Hf4Ru3Zn [P4/mmm], at 8 gigapascals
functional: HSE06
electronic DOS in a window of about ±0.2 eV centered on the Fermi energy: 0.150 states/eV per atom

NbW4Mo5 [P4/mmm], uniaxial strain ∥ [001]: -1%
functional: SCAN+rVV10
remark: doubtful
electronic DOS in a window of about ±0.2 eV centered on the Fermi energy: 0.556 states/eV per atom

Fe3CoPdMn [P3m1]
functional: HSE06
theoretical bandgap: 0.00 eV

MgLaNi2Sb2 [P-3m1]
functional: LDA
remark: doubtful: it includes the strain energy of another functional's geometry
heat of formation: -0.67 eV per atom

Ti2FeCo [P4/mmm]
functional: rSCAN
remark: doubtful
electronic DOS in a window of about ±0.2 eV centered on the Fermi energy: 0.441 states/eV per atom
Fermi velocity averaged over the Fermi surface: 4.731 10⁵ m/s
spin polarisation in the vicinity of the Fermi level: 36.62 %
max. atomic spin moment ms: 1.672 μB

MoMnF5 [C2/c]
functional: r2SCAN
conduction-band effective mass: 1.52 m₀

Ag2S3 [R-3m]
functional: HSE06+D3(BJ)
electronic DOS in a window of about ±0.2 eV centered on the Fermi energy: 0.282 states/eV per atom

HfZrCo4 [F-43m]
functional: SevenNet-l3i5 (machine-learned potential)
B0: 186 GPa

VFeAs2 [Pmc2_1]
functional: r2SCAN
total magnetic moment per atom: 0.75 μB/atom

V6RuCo [Pm-3], uniaxial strain ∥ [001]: -1%
functional: PET-OMat-S (machine-learned potential)
E(ε) − E(0): 1.332 meV per atom
uniaxial stress (+ tensile, − compressive): -3.271 GPa

cubic CaSiO3 perovskite [Pm-3m]
functional: HSE06
theoretical bandgap: 5.90 eV

CrB3 [R-3m]
functional: MS2
remark: doubtful: it includes the strain energy of another functional's geometry
heat of formation: -0.17 eV per atom

Mg5HgS4Se2 [P3m1], biaxially strained by -3% in the (11-20) plane
functional: LDA
conduction-band effective mass: 0.20 m₀

Mg5PrY2 [I4/mmm]
functional: SevenNet-0 (machine-learned potential)
remark: without LO-TO splitting
top zone-centre optical mode: 183 1/cm

Si2CN4 [Aea2], uniaxial strain ∥ [010]: +1%
functional: r2SCAN
conduction-band effective mass: 0.97 m₀

C20Br14N4 [P-1], at 3 gigapascals
functional: r²SCAN+D3(BJ)
conduction-band effective mass: 1.49 m₀

Mg3Pd4Ga2 [P-3m1]
functional: HSE06
electronic DOS in a window of about ±0.2 eV centered on the Fermi energy: 0.292 states/eV per atom

Sc2Se3 [Immm]
functional: MACE-MPA-0 (machine-learned potential)
heat of formation: -1.28 eV per atom

Ti2HfMoC4 [C2/m]
functional: HSE06
volume: 10.5 Å³/atom

Mg2CdZnTe4 [Cm], uniaxial strain ∥ [001]: -0.5%
functional: PBEsol
reciprocal of the direction-averaged inverse hole effective mass: 0.327 m₀

Mg2CdI6 [C2/m]
functional: GLLB-SC
remark: doubtful
reciprocal of the direction-averaged inverse hole effective mass: 0.799 m₀

W2SSe2Te [P3m1], +1.6% biaxial (0001) strain at constant perpendicular cell length
functional: SevenNet-0+D3(BJ) (machine-learned potential)
E(ε) − E(0): 6.947 meV per atom
mean in-plane normal stress in the tension-positive convention: 3.268 GPa

HfTiVS6 [P312]
functional: r²SCAN+rVV10
total magnetic moment per atom: 0.11 μB/atom

Mg4CuS5 [Immm]
functional: PBEsol+DMFT
largest long-lived d-shell local moment in the paramagnetic state: 0.018 μB
max. instantaneous d moment: 0.313 μB
ratio of the quasiparticle effective mass to the band mass: 1.002